First-principles data

DFT-PBE predicts that a (100)-oriented surface of rutile VO2 (11.5 Å thick) has a surface formation energy of 0.46 J/m2.